Computed values

Formula & Space group & Case & Method & Result & experimental value \\
\hline
hexagonal WMo₃C₄ & #187 & - & DFT (r2SCAN) & D_calc 10.41 g/cm3; energy relative to competing phases 2 meV/atom; density of states at the Fermi level 0.18 per eV per atom & - \\
LiNiZnGe & F-43m & - & DFT (r2SCAN) & enthalpy of formation -0.29 eV per atom & - \\
orthorhombic ZnSi₂As₂ & #17 & - & DFT (r2SCAN) & D_calc 4.09 g/cm3; cohesive energy per atom 3.41 eV per atom & - \\
trigonal Na₂CeP₂ & #164 & temperature: 600, doping: 21 & a relaxation time of 10 fs in r²SCAN with spin-orbit coupling & (S²σ)_max for electron doping (CRTA, τ = 10 fs, T = 600 K) 5.0 μW/(cm K²); p-type PF_max (600 K, τ = 10 fs) 67.0 μW/(cm K²) & - \\
cubic SrAcTl₂ & #225 & - & DFT (r2SCAN) & enthalpy of formation -0.50 eV per atom & - \\
BiCl3 & P63/mmc & - & r²SCAN+rVV10 & enthalpy of formation -1.12 eV per atom & BiCl3 (phase not stated): formation enthalpy -379.1 kJ/mol (298 K) \\
hexagonal NH₄Ga(HPO₃)₂ & #173 & - & DFT (r2SCAN) & net magnetization 0.00 μB/atom & - \\
Li2Al & Cmcm & - & DFT (r2SCAN) & enthalpy of formation -0.17 eV per atom & - \\
NaBiTi2O6 & R32 & - & hybrid DFT (HSE06) & cell volume per atom 11.2 Å³ per atom & - \\
cubic Sr₃Ca & #221 & - & DFT (PBEsol) & logarithmically averaged phonon energy ħω_log 7.1 meV; λ_ep⟨(ħω)²⟩ 13 meV² & - \\
Ba2BiVO6 & Cmc21 & - & r²SCAN, for one domain at 0 K & unsigned longitudinal piezoelectric modulus d in the c direction 2.2 pC/N & - \\
monoclinic MgZnSbN₃ & #8 & - & DFT (r2SCAN) & enthalpy of formation -0.22 eV per atom & - \\